DFT results

As measured, CSi (3C, F-43m) has a smallest direct gap of 6.0 eV (298 K). With DD-RSH-CAM, we obtain for 36H-CSi a calculated smallest direct gap of 4.143 eV.